DFT results

crystal  case  method  remark  Zn 2p3/2 BE shift from the substrate signal [eV]
hydroxylated (0001) slab of wurtzite ZnO (bridging OH: 5.6 nm⁻²)  surface Zn atom (bonded to 3 O, and to O of the adsorbate; 1.4 Å below the adsorbate-free surface's top heavy atom; one of 2 alike) beside the adsorbed product of the step OH* + HCOOH → O2CH* + H2O, adsorbed at an areal density of 0.92/nm²  HSE06 ΔSCF on r2SCAN+rVV10 geometries  the slab has an unscreened polarization field; the slab's own field lowers the top's lines by roughly 0.2 eV against the substrate's; the product may have lower forms  0.25